First-principles data

crystal; space group; system; theory; remark; isotropic hf interaction constant a of ⁶⁹Ga [MHz]; dipolar hyperfine coupling T(⁶⁹Ga) (A∥ = A_iso + 2T) [MHz]
wurtzite GaN; P63mc; F on N's site next to a vacancy of Ga, charge 0, spin 1/2, about C1 symmetry, nucleus: Ga with 4 N at 1.92 to 1.96 Å, 1.92 Å from the atom with the most spin; PBEsol on HSE06 geometries; the isotropic part lacks core polarization; -75.3; 1.35